DFT-PBEsol gives TaNbSb2 (space group C2) a calculated bandgap energy of 0.00 eV.
HSE06@PBE gives SrCaO2 (space group P-6m2) (in the BaCaO2 lattice) a calculated bandgap energy of 4.34 eV.
PBE+D3 predicts that ZnIn2SnO6 (space group P-6m2) has a calculated bandgap energy of 0.00 eV.
DFT-r2SCAN predicts that Ba2LaCu3O7 (space group Pmmm) ((001) in-plane biaxial strain of +0.8%) has a calculated bandgap energy of 0.00 eV.
GW (G0W0 from PBE) predicts that CsRbF2 (space group P4/mmm) has a calculated bandgap energy of 8.28 eV.
DFT-r2SCAN predicts that InAl2GaAs3Sb (space group P1) (ordered, space group P1, 58% unlike pairs) has a calculated bandgap energy of 0.81 eV.
DFT-PBEsol gives Mg2CdZnS4 (space group Pm) ((010) in-plane biaxial strain of +2.25%) a calculated bandgap energy of 1.78 eV.
In the lab, unstrained SiO2 (amorphous, fused silica) shows a band gap of 9.0 eV (298 K). HSE06@PBE gives α-cristobalite SiO2 (space group P41212) (+2% biaxial strain in the (100) plane, other dimensions held) a calculated bandgap energy of 7.35 eV.
In the lab, SiC (P63mc) shows a band gap of 3.3 eV (2H). PBEsol+D3 gives 2H-SiC (space group P63mc) a calculated bandgap energy of 2.22 eV.
HSE06@PBE gives ZnSnN2 (space group R-3m) a calculated bandgap energy of 1.84 eV.
DFT-PBEsol gives Li6NbAsO8 (space group P2) (+3% uniaxial strain along [010], other dimensions held) a calculated bandgap energy of 3.15 eV.
PBE+D3(BJ) gives HfSSe (space group C2/m) a calculated bandgap energy of 0.40 eV.
DFT-r2SCAN gives Mg2Co3Ni3C2 (space group Pmmm) a calculated bandgap energy of 0.00 eV.
DFT-PBE gives Hg2CdSeTe2 (space group Imm2) (in the Hg2ZnSeTe2 lattice) a calculated bandgap energy of 0.00 eV.
WC gives SnSiO4 (space group P-3m1) a calculated bandgap energy of 1.86 eV.
DFT (LDA) gives Zr5Sn3O (space group P63/mcm) a calculated bandgap energy of 0.00 eV.